the aqueous cleavage of the Si-O bond of Si(CH3)3-OSi(OH)3 (a cluster model of a silylated oxide or low-k film) by water (helped by HF), 3 further explicit waters, etchant at 1 mol/L, direct path with no adduct | LC-ωPBE-D3(BJ)/SMD//B3LYP-D4 (remark: this method missed its lab check; the change with temperature is unreliable) | base-10 logarithm of the per-bond Eyring rate in s⁻¹ at 80 °C and an etchant concentration of 1 mol L⁻¹: -4.8
the aqueous cleavage of the Ge-Ge bond of Ge(GeH3)(SiH3)(OH)-GeH3 (a cluster model of SiGe) by OH⁻, 3 further explicit waters, etchant at 1 mol/L, associative path | r²SCAN-D4/SMD//B3LYP-D4 (remark: this method missed its lab check; the change with temperature is unreliable; ωB97M-V's barriers for Ge and SiGe are far above those from measured etch rates) | base-10 logarithm of the per-bond Eyring rate in s⁻¹ at 80 °C and an etchant concentration of 1 mol L⁻¹: 1.4
aqueous cleavage of the Si-Si bond of Si(OH)-Si at a corner of a ten-atom cage cut from silicon and capped with H, as on a (111) face (a cluster model of silicon) by water, in neat water with 3 additional explicit waters, associative route | r²SCAN-D4/SMD//B3LYP-D4 (remark: this method missed its lab check; the change with temperature is unreliable) | base-10 logarithm of the per-bond Eyring rate (s⁻¹) in neat water at 80 °C: -2.9 | base-10 logarithm of the per-bond Eyring rate (s⁻¹) in neat water at 160 °C: -1.6
the aqueous cleavage of the Ga-P bond of GaCl2(H2O)-PH2 (a cluster model of GaP) by HCl, 3 further explicit waters, etchant at 1 mol/L, its parts already together, a path on which the metal first binds the new group | r²SCAN-D4/SMD//B3LYP-D4 (remark: this method missed its lab check; the change with temperature is unreliable; the metal has fewer neighbors than in many solids, so may react far more easily than its film; the metal may hold too few waters; ωB97M-V's barriers on metals are below measured ones) | log10 of the per-bond transition state theory rate in s⁻¹ at 80 °C with 1 M preformed etchant complex: 8.2
Si-O hydrolysis in Si(OSiH3)2(NH2)-OSiH3 (SiON cluster model, aqueous, H3PO4-assisted), 3 additional explicit H₂O, etchant at 1 mol L⁻¹, associative reaction path | LC-ωPBE-D3(BJ)/SMD//B3LYP-D4 (remark: this method missed its lab check; the change with temperature is unreliable) | base-10 logarithm of the per-bond Eyring rate in s⁻¹ at 80 °C and an etchant concentration of 1 mol L⁻¹: 7.0 | base-10 logarithm of the per-bond Eyring rate in s⁻¹ at 160 °C and an etchant concentration of 1 mol L⁻¹: 6.1
aqueous cleavage of the B-O bond of B(OH)2-OSi(OH)3 (a cluster model of borosilicate glass) by water (helped by H2PO4⁻), 3 additional explicit H₂O, etchant at 1 mol L⁻¹, associative reaction path | PBE0-D3(BJ)/SMD//B3LYP-D4 (remark: this method missed its lab check; the change with temperature is unreliable) | base-10 logarithm of the per-bond Eyring rate in s⁻¹ at 80 °C and an etchant concentration of 1 mol L⁻¹: 7.6 | base-10 logarithm of the per-bond Eyring rate in s⁻¹ at 160 °C and an etchant concentration of 1 mol L⁻¹: 6.5
aqueous cleavage of the Si-N bond of Si(SiH3)2(NH2)-NHSiH3 (a cluster model of silicon-rich nitride) by acid hydrolysis with H3O⁺, 3 additional explicit H₂O, etchant at 1 mol L⁻¹, associative reaction path | r²SCAN-D4/SMD//B3LYP-D4 (remark: this method missed its lab check; the change with temperature is unreliable; ωB97M-V's Si-N barriers are far below those from measured etch rates) | base-10 logarithm of the per-bond Eyring rate in s⁻¹ at 80 °C and an etchant concentration of 1 mol L⁻¹: 9.2 | base-10 logarithm of the per-bond Eyring rate in s⁻¹ at 160 °C and an etchant concentration of 1 mol L⁻¹: 7.9
In-Sb bond oxidation in an aqueous medium with Br2 as the oxidizing agent (InSb represented by an InCl2(H2O)-SbH2 cluster), single-step oxidation in 1 M etchant, 3 extra water molecules treated explicitly | LC-ωPBE-D3(BJ)/SMD//B3LYP-D4 (remark: this method missed its lab check; the change with temperature is unreliable; rough, as its top isn't a saddle; B3LYP-D4 and ωB97M-V disagree, so the saddle may be misplaced; the metal has fewer neighbors than in many solids, so may react far more easily than its film; the metal may hold too few waters; ωB97M-V's barriers on metals are below measured ones) | base-10 logarithm of the per-bond Eyring rate in s⁻¹ at 80 °C and an etchant concentration of 1 mol L⁻¹: 4.2
Si–Ge bond cleavage in Si(GeH3)(OH)2-GeH3 (a cluster model of SiGe) by HF2⁻ in aqueous solution, no further explicit waters, etchant at 1 mol/L, associative path | PBE0-D3(BJ)/SMD//B3LYP-D4 (remark: this method missed its lab check; the change with temperature is unreliable; with so few waters the separated reactants lie too high, so the etchant seems too reactive; ωB97M-V's barriers for Ge and SiGe are far above those from measured etch rates) | base-10 logarithm of the per-bond Eyring rate in s⁻¹ at 80 °C and an etchant concentration of 1 mol L⁻¹: 5.7
aqueous cleavage of the Si-O bond of Si(OH)3-OH by HF2⁻ with NH4⁺, reactants plus 3 explicit H2O, preformed etchant complex conc. 1 M, associative mechanism | DLPNO-CCSD(T)/CBS//B3LYP-D4 plus ωB97M-V/SMD solvation (remark: this method missed its lab check; the change with temperature is unreliable) | log10 of the per-bond transition state theory rate in s⁻¹ at 80 °C with 1 M preformed etchant complex: 3.0
aqueous cleavage of the Sn-O bond of Sn(OH)3-OGa(OH)2(H2O) (a cluster model of an oxide of In, Ga, Zn or Sn, such as IGZO or ITO) by H2O2 (keeping its O-O bond), 1 M etchant, 3 more waters treated explicitly, bond from the metal to the incoming group forms first | r²SCAN-D4/SMD//B3LYP-D4 (remark: this method missed its lab check; the change with temperature is unreliable; the metal has fewer neighbors than in many solids, so may react far more easily than its film; the metal may hold too few waters; ωB97M-V's barriers on metals are below measured ones; forms with a further bridge, which can be much lower, were left out) | base-10 logarithm of the per-bond Eyring rate in s⁻¹ at 80 °C and an etchant concentration of 1 mol L⁻¹: 5.6
aqueous cleavage of the Si-H bond of Si(OH)-H on an edge of a ten-atom cage cut from silicon and capped with H, as on a (100) face (a cluster model of silicon) by OH⁻, 3 additional explicit H₂O, etchant at 1 mol L⁻¹, associative reaction path | LC-ωPBE-D3(BJ)/SMD//B3LYP-D4 (remark: this method missed its lab check; the change with temperature is unreliable) | base-10 logarithm of the per-bond Eyring rate in s⁻¹ at 80 °C and an etchant concentration of 1 mol L⁻¹: 2.8
aqueous cleavage of the Ga-O bond of Ga(OH)2(H2O)-OSi(OH)3 (a cluster model of a silicate of Ga) by water, hydrolysis pathway, in pure water, 3 extra water molecules treated explicitly | r²SCAN-D4/SMD//B3LYP-D4 (remark: this method missed its lab check; the change with temperature is unreliable; rough, as its top isn't a saddle; the metal has fewer neighbors than in many solids, so may react far more easily than its film; the metal may hold too few waters; ωB97M-V's barriers on metals are below measured ones; forms with a further bridge, which can be much lower, were left out) | base-10 logarithm of the per-bond Eyring rate (s⁻¹) in neat water at 80 °C: 8.1 | base-10 logarithm of the per-bond Eyring rate (s⁻¹) in neat water at 160 °C: 9.0
aqueous Si(OH)3-CH(SiH3)2 + F⁻ reaction (Si-C cleavage, SiC or SiCO cluster model), 3 additional explicit H₂O, etchant at 1 mol L⁻¹, associative reaction path | r²SCAN-D4/SMD//B3LYP-D4 (remark: this method missed its lab check; the change with temperature is unreliable) | base-10 logarithm of the per-bond Eyring rate in s⁻¹ at 80 °C and an etchant concentration of 1 mol L⁻¹: -3.1
Si–N bond cleavage in the silicon nitride cluster model SiF3-NHSiH3 by F⁻ with NH4⁺ in aqueous solution, reactants plus 3 explicit H2O, preformed etchant complex conc. 1 M, associative mechanism | r²SCAN-D4/SMD//B3LYP-D4 (remark: this method missed its lab check; the change with temperature is unreliable; ωB97M-V's Si-N barriers are far below those from measured etch rates) | log10 of the per-bond transition state theory rate in s⁻¹ at 80 °C with 1 M preformed etchant complex: 7.1
Si–C bond cleavage by aqueous F⁻ in the low-k organosilicate cluster model SiF3-CH3, 4 additional explicit H₂O, etchant at 1 mol L⁻¹, associative reaction path | LC-ωPBE-D3(BJ)/SMD//B3LYP-D4 (remark: this method missed its lab check; the change with temperature is unreliable) | base-10 logarithm of the per-bond Eyring rate in s⁻¹ at 80 °C and an etchant concentration of 1 mol L⁻¹: -6.9
attack of HF on Si(OH)3-OSn(OH)3 (a cluster representing tin silicate) that breaks the Si–O bond in water, 3 additional explicit H₂O, etchant at 1 mol L⁻¹, associative reaction path | PBE0-D3(BJ)/SMD//B3LYP-D4 (remark: this method missed its lab check; the change with temperature is unreliable; the metal has fewer neighbors than in many solids, so may react far more easily than its film; the metal may hold too few waters; forms with a further bridge, which can be much lower, were left out) | base-10 logarithm of the per-bond Eyring rate in s⁻¹ at 80 °C and an etchant concentration of 1 mol L⁻¹: 3.3
cleavage of the In–N bond by HF in water for the In(OH)F(H2O)-NHIn(OH)2(H2O) cluster model of InN, 1 M etchant, 3 more waters treated explicitly, bond from the metal to the incoming group forms first | LC-ωPBE-D3(BJ)/SMD//B3LYP-D4 (remark: this method missed its lab check; the change with temperature is unreliable; the metal has fewer neighbors than in many solids, so may react far more easily than its film; the metal may hold too few waters; ωB97M-V's barriers on metals are below measured ones; forms with a further bridge, which can be much lower, were left out) | base-10 logarithm of the per-bond Eyring rate in s⁻¹ at 80 °C and an etchant concentration of 1 mol L⁻¹: 3.7
zinc–oxygen bond breaking in Zn(OH)(H2O)2–OSn(OH)3 on reaction with H3PO4 in water (cluster model of an oxide of indium, gallium, zinc or tin, for example IGZO or ITO), 1 M etchant, 3 more waters treated explicitly, bond from the metal to the incoming group forms first | LC-ωPBE-D3(BJ)/SMD//B3LYP-D4 (remark: this method missed its lab check; the change with temperature is unreliable; the metal has fewer neighbors than in many solids, so may react far more easily than its film; the metal may hold too few waters; ωB97M-V's barriers on metals are below measured ones; forms with a further bridge, which can be much lower, were left out) | base-10 logarithm of the per-bond Eyring rate in s⁻¹ at 80 °C and an etchant concentration of 1 mol L⁻¹: 11.1 | base-10 logarithm of the per-bond Eyring rate in s⁻¹ at 160 °C and an etchant concentration of 1 mol L⁻¹: 11.5
the aqueous cleavage of the Si-N bond of Si(OH)3-N(SiH3)2 (a cluster model of silicon nitride) by acid hydrolysis with H3O⁺, 3 further explicit waters, etchant at 1 mol/L, associative path | DLPNO-CCSD(T)/CBS//B3LYP-D4 plus ωB97M-V/SMD solvation (remark: this method missed its lab check; the change with temperature is unreliable; ωB97M-V's Si-N barriers are far below those from measured etch rates) | base-10 logarithm of the per-bond Eyring rate in s⁻¹ at 80 °C and an etchant concentration of 1 mol L⁻¹: 0.6 | base-10 logarithm of the per-bond Eyring rate in s⁻¹ at 160 °C and an etchant concentration of 1 mol L⁻¹: 0.9
Ga-O bond cleavage by H3PO4 in aqueous solution in Ga(OH)2(H2O)-OZn(OH)(H2O)2 (a cluster model for In, Ga, Zn or Sn oxides such as IGZO or ITO), 1 M etchant, 3 more waters treated explicitly, bond from the metal to the incoming group forms first | PBE0-D3(BJ)/SMD//B3LYP-D4 (remark: this method missed its lab check; the change with temperature is unreliable; the metal has fewer neighbors than in many solids, so may react far more easily than its film; the metal may hold too few waters; ωB97M-V's barriers on metals are below measured ones; forms with a further bridge, which can be much lower, were left out) | base-10 logarithm of the per-bond Eyring rate in s⁻¹ at 80 °C and an etchant concentration of 1 mol L⁻¹: 5.6 | base-10 logarithm of the per-bond Eyring rate in s⁻¹ at 160 °C and an etchant concentration of 1 mol L⁻¹: 6.9
aqueous cleavage of the Si-O bond of Si(C2H5)(OH)2-OSiH3 (a cluster model of a low-k film or a silane's monolayer) by water (helped by H3PO4), 3 additional explicit H₂O, etchant at 1 mol L⁻¹, associative reaction path | PBE0-D3(BJ)/SMD//B3LYP-D4 (remark: this method missed its lab check; the change with temperature is unreliable) | base-10 logarithm of the per-bond Eyring rate in s⁻¹ at 80 °C and an etchant concentration of 1 mol L⁻¹: -3.1 | base-10 logarithm of the per-bond Eyring rate in s⁻¹ at 160 °C and an etchant concentration of 1 mol L⁻¹: -2.4
OH⁻-mediated Si–O bond breaking with N(CH3)4⁺ participation in the SiO2 model compound Si(OH)2F-OSiH3 in water, reactants plus 3 explicit H2O, preformed etchant complex conc. 1 M, associative mechanism | PBE0-D3(BJ)/SMD//B3LYP-D4 (remark: this method missed its lab check; the change with temperature is unreliable) | log10 of the per-bond transition state theory rate in s⁻¹ at 80 °C with 1 M preformed etchant complex: 4.4
the aqueous cleavage of the Si-N bond of Si(OH)2-NH in the ring Si(OH)2NH(SiH2NH)3 (a cluster model of silicon nitride) by H3PO4, 3 further explicit waters, etchant at 1 mol/L, associative path | LC-ωPBE-D3(BJ)/SMD//B3LYP-D4 (remark: this method missed its lab check; the change with temperature is unreliable; ωB97M-V's Si-N barriers are far below those from measured etch rates) | base-10 logarithm of the per-bond Eyring rate in s⁻¹ at 80 °C and an etchant concentration of 1 mol L⁻¹: 5.9 | base-10 logarithm of the per-bond Eyring rate in s⁻¹ at 160 °C and an etchant concentration of 1 mol L⁻¹: 5.1
aqueous cleavage of the Si-Si bond of SiH(OSiH3)(SiH3)-SiH3 (a cluster model of silicon's native oxide) by F⁻, 3 additional explicit H₂O, etchant at 1 mol L⁻¹, associative reaction path | r²SCAN-D4/SMD//B3LYP-D4 (remark: this method missed its lab check; the change with temperature is unreliable; B3LYP-D4 and ωB97M-V disagree, so the saddle may be misplaced) | base-10 logarithm of the per-bond Eyring rate in s⁻¹ at 80 °C and an etchant concentration of 1 mol L⁻¹: 1.1
aqueous cleavage of the Hf-N bond of Hf(NH2)3-NHHf(NH2)3 (a cluster model of a nitrogen-rich nitride of Hf) by water, hydrolysis pathway, in pure water, 3 extra water molecules treated explicitly | PBE0-D3(BJ)/SMD//B3LYP-D4 (remark: this method missed its lab check; the change with temperature is unreliable; the metal has fewer neighbors than in many solids, so may react far more easily than its film; the metal may hold too few waters; ωB97M-V's barriers on metals are below measured ones; forms with a further bridge, which can be much lower, were left out) | base-10 logarithm of the per-bond Eyring rate (s⁻¹) in neat water at 80 °C: 5.7 | base-10 logarithm of the per-bond Eyring rate (s⁻¹) in neat water at 160 °C: 7.0
Si–Ge bond cleavage in SiH2(GeH3)-GeH3 (a cluster model of SiGe) by HF2⁻ in aqueous solution, 3 additional explicit H₂O, etchant at 1 mol L⁻¹, associative reaction path | ωB97M-V/C-PCM//B3LYP-D4 (remark: this method missed its lab check; the change with temperature is unreliable; rough, as its top isn't a saddle; ωB97M-V's barriers for Ge and SiGe are far above those from measured etch rates) | base-10 logarithm of the per-bond Eyring rate in s⁻¹ at 80 °C and an etchant concentration of 1 mol L⁻¹: -0.4
the aqueous cleavage of the B-O bond of B(OH)2-OSi(OH)3 (a cluster model of borosilicate glass) by H3PO4, 2 further explicit waters, etchant at 1 mol/L, associative path | ωB97M-V/C-PCM//B3LYP-D4 (remark: this method missed its lab check; the change with temperature is unreliable) | base-10 logarithm of the per-bond Eyring rate in s⁻¹ at 80 °C and an etchant concentration of 1 mol L⁻¹: 3.1 | base-10 logarithm of the per-bond Eyring rate in s⁻¹ at 160 °C and an etchant concentration of 1 mol L⁻¹: 3.0
H2SO4-induced splitting of the Si–N bond in a water-solvated silicon nitride cluster (Si(OH)3-NHSiH3), reactants plus 3 explicit H2O, preformed etchant complex conc. 1 M, associative mechanism | LC-ωPBE-D3(BJ)/SMD//B3LYP-D4 (remark: this method missed its lab check; the change with temperature is unreliable; ωB97M-V's Si-N barriers are far below those from measured etch rates) | log10 of the per-bond transition state theory rate in s⁻¹ at 80 °C with 1 M preformed etchant complex: 6.7 | log10 of the per-bond transition state theory rate in s⁻¹ at 160 °C with 1 M preformed etchant complex: 5.8
cleavage of the Ga–Sb bond by HF in water for the GaCl2(H2O)-SbH2 cluster model of GaSb, 1 M etchant, 3 more waters treated explicitly, bond from the metal to the incoming group forms first | LC-ωPBE-D3(BJ)/SMD//B3LYP-D4 (remark: this method missed its lab check; the change with temperature is unreliable; the metal has fewer neighbors than in many solids, so may react far more easily than its film; the metal may hold too few waters; ωB97M-V's barriers on metals are below measured ones) | base-10 logarithm of the per-bond Eyring rate in s⁻¹ at 80 °C and an etchant concentration of 1 mol L⁻¹: 2.1
reaction of aqueous HF plus H3O⁺ that breaks the Ge–N bond in a Ge(OH)3-NH2 cluster representing the oxidized surface of germanium nitride, reactants plus 3 explicit H2O, preformed etchant complex conc. 1 M, associative mechanism | PBE0-D3(BJ)/SMD//B3LYP-D4 (remark: this method missed its lab check; the change with temperature is unreliable) | log10 of the per-bond transition state theory rate in s⁻¹ at 80 °C with 1 M preformed etchant complex: 4.8
aqueous-phase Si–F scission of Si(OH)3-F by NH3, 3 additional explicit H₂O, etchant at 1 mol L⁻¹, associative reaction path | PBE0-D3(BJ)/SMD//B3LYP-D4 (remark: this method missed its lab check; the change with temperature is unreliable) | base-10 logarithm of the per-bond Eyring rate in s⁻¹ at 80 °C and an etchant concentration of 1 mol L⁻¹: 0.9